DFT results

crystal	system	functional	remark	log10 of the rate constant in s⁻¹ (200 °C)	log10 of the rate constant in s⁻¹ (300 °C)	log10 of the rate constant in s⁻¹ (400 °C)
O migration toward the Al/Ru-terminated (110) face of RuAl from just beneath it	the most weakly bound atom of an adsorbed layer of 10.5 O atoms/nm² (8 per cell), with the others left on the surface, from its most stable site up to 2.15 Å deep to that on the surface	rev-vdW-DF2 + harmonic transition-state theory	not checked against measurements; the saddle leads to a state with another adatom moved	8.1	8.9	9.5